Calculated properties

## monoclinic ZnNiCa₄ (C2/c)
r²SCAN results
μ_0M_s: 0.016 T
electron spin polarisation at εF: 2 %